Simulation summary

crystal; theory; remark; surface reaction energy ΔE, each adsorbate in its own cell [eV]
CH2CHCHCH2O* dissociation to CH2CHCHCH2* + O* at the (10-11) surface of ruthenium; optB88-vdW//rev-vdW-DF2; not checked against measurements; -0.76